DFT results

When Ru solute at the Σ13(320)[001] symmetric tilt grain boundary of fcc Cu (sitting substitutionally on Cu positions, solute excess counted as 1.45 solute atoms per nm²) is calculated with LDA (remark: the functionals differ on the solute's moment), the Ru impurity moment is 0.00 μ_B.